| Crystal | Case | Method | Remark | Result |
|---|---|---|---|---|
| SiH4_ad on the Si termination of tetragonal WSi2(112) already bearing Br adatoms at an areal density of 6.4 nm⁻² | slab cell with a surface area of 1.24 nm² | rev-vdW-DF2 | the surface itself rearranges; the layer has a lower arrangement that the search missed | r(Si–H) within the adsorbate 1.49 Å |
| SiH3Cl adsorbed on Si-terminated CoSi2(111) precovered with 0.7 iPr-dad per nm² | 1.49 nm² cell, iPr-dad: 1,4-diisopropyl-1,4-diazabutadiene | rev-vdW-DF2 | - | r(Si–H) within the adsorbate 1.49 Å; r(Si–Cl) within the adsorbate 2.08 Å |
| Si2H6 adsorbed on Si-terminated NiSi2(111) precovered with 1.7 PF3 per nm² | 1.15 nm² cell | rev-vdW-DF2 | - | r(Si–H) within the adsorbate 1.50 Å; Si-Si bond length of the adsorbed species 2.35 Å |